Formula  System  Method  Remark  Energy relative to AbA BaaB stacking [meV per unit cell]  vdW gap d_vdW (atomic plane to atomic plane) [angstrom]  ΔV (top vacuum − bottom vacuum) [mV]
antiparallel bilayer of GaS on H-MoTe2 with its upper layer shifted 1/6 of the cell's long diagonal from AbA AccA stacking  sites lettered from the bottom, anions in capitals, strained to a common lattice, AbA BaaB is at 1/3  r2SCAN+rVV10  not checked against measurements  44.06  3.758  26.4